Calculations on Ta₉Nb₂ (#12) with DFT-r2SCAN yield an electronic density of states near the Fermi level (within about 0.4 eV) of 1.284 states/eV per atom.
Calculations on neutral interstitial silver in AgSn₂InTe₄ (#10) (32-atom cell) with rev-vdW-DF2 yield an electronic density of states near the Fermi level (within about 0.4 eV) of 0.373 states/eV per atom.
With DFT-r2SCAN, we obtain for a nickel-for-platinum substitution in Ta₄Pt (#87) (1 in 5) an electronic density of states near the Fermi level (within about 0.4 eV) of 0.761 states/eV per atom.
Calculations on a zinc-for-cobalt substitution in Co₂Al₃ (#139) (1 in 10) with mBEEF yield an electronic density of states near the Fermi level (within about 0.4 eV) of 0.249 states/eV per atom, a spin polarization near the Fermi level of 11.28 %, a total spin magnetic moment of the cell of 6.207 μ_B and a maximum local spin moment of 0.943 μ_B.
Calculations on Fe3Ni (Fm-3m) with GAM yield an electronic density of states near the Fermi level (within about 0.4 eV) of 0.891 states/eV per atom, a spin polarization near the Fermi level of -69.84 %, a maximum local spin moment of 2.865 μ_B, an E_MCA (positive: easy axis, negative: easy plane) of 0.000 meV per atom, a volumetric magnetocrystalline anisotropy K_mc (positive for easy axis, negative for easy plane) of 0.000 MJ/m³ and an orbital magnetic moment of the most magnetic element of 0.047 μ_B.
With DFT-PBEsol, we obtain for a silver-for-palladium substitution (site 2 of 4) in HfPd₉Zn₂ (#123) (1 in 36) an electronic density of states near the Fermi level (within about 0.4 eV) of 0.776 states/eV per atom.
With DFT-PBEsol, we obtain for KV₅S₈ (#12) an electronic density of states near the Fermi level (within about 0.4 eV) of 0.608 states/eV per atom, a spin polarization near the Fermi level of 3.32 % and a maximum local spin moment of 0.317 μ_B.
With N12, we obtain for Ti₂Pt₂NiCuAl₂ (#115) an electronic density of states near the Fermi level (within about 0.4 eV) of 0.610 states/eV per atom.
Calculations on the neutral hydrogen interstitial in Y₆Al₂N (#225) (36-atom cell) with MS-PBEl yield an electronic density of states near the Fermi level (within about 0.4 eV) of 0.762 states/eV per atom.
Calculations on antiperovskite La3InN (Pm-3m) with LAK yield an electronic density of states near the Fermi level (within about 0.4 eV) of 0.478 states/eV per atom.
With HSEsol, we obtain for a hafnium-for-tantalum substitution in TiTa₂ (#139) (1 in 18) an electronic density of states near the Fermi level (within about 0.4 eV) of 1.215 states/eV per atom.
Calculations on MgHfPd₂ (#65) with optB86b-vdW yield an electronic density of states near the Fermi level (within about 0.4 eV) of 0.600 states/eV per atom.
With DFT-r2SCAN, we obtain for Sc₂Pt₉Bi (#123) an electronic density of states near the Fermi level (within about 0.4 eV) of 0.487 states/eV per atom.
Calculations on MnCoFePt5Pd2Ni2 (Pm) with DFT-r2SCAN yield an electronic density of states near the Fermi level (within about 0.4 eV) of 0.790 states/eV per atom, a spin polarization near the Fermi level of -44.32 % and a maximum local spin moment of 3.852 μ_B.
With HISS, we obtain for a neutral tin vacancy (6-fold site) in Ru₃Sn₂S₂ (#166) (28-atom cell) an electronic density of states near the Fermi level (within about 0.4 eV) of 0.462 states/eV per atom.
Calculations on Ir substituting for Ta (13-fold site) in Ta2Se (P4/nmm) (1 in 16) with r2SCAN+D3(BJ) yield an electronic density of states near the Fermi level (within about 0.4 eV) of 0.507 states/eV per atom.
Calculations on a hafnium-for-scandium substitution (site 1 of 4) in Sc₉ZrIn₂ (#123) (1 in 18) with HISS yield an electronic density of states near the Fermi level (within about 0.4 eV) of 0.901 states/eV per atom.
Calculations on La₄FeNiO₈ (#12) with N12 yield an electronic density of states near the Fermi level (within about 0.4 eV) of 0.341 states/eV per atom, a spin polarization near the Fermi level of -56.44 % and a maximum local spin moment of 2.816 μ_B.
With DFT-r2SCAN, we obtain for an aluminum-for-germanium substitution (site 1 of 3) in Sr₂Ir₃CuGe₄ (#21) (1 in 12) an electronic density of states near the Fermi level (within about 0.4 eV) of 0.538 states/eV per atom.
Calculations on HfZrTa₂Ge₂ (#107) with DFT-PBEsol yield an electronic density of states near the Fermi level (within about 0.4 eV) of 0.486 states/eV per atom.
Calculations on V₃CoNi₂Si₃ (#156) with DFT-PBEsol yield an electronic density of states near the Fermi level (within about 0.4 eV) of 0.861 states/eV per atom.
Calculations on Mo₃FeAl₂C₂ (#8) with BEEF-vdW yield an electronic density of states near the Fermi level (within about 0.4 eV) of 0.605 states/eV per atom.
Calculations on rocksalt NbC (#225) with WC yield an electronic density of states near the Fermi level (within about 0.4 eV) of 0.358 states/eV per atom.
Calculations on a neutral Co vacancy in CoPtNi2 (I-4m2) (32-atom cell) with DFT-r2SCAN (remark: doubtful: the cells may be in different spin or electronic states, so their differences needn't come from the stated change) yield an electronic density of states near the Fermi level (within about 0.4 eV) of 0.906 states/eV per atom, a spin polarization near the Fermi level of -69.16 %, a total spin magnetic moment of the cell of 30.34 μ_B and a maximum local spin moment of 2.165 μ_B.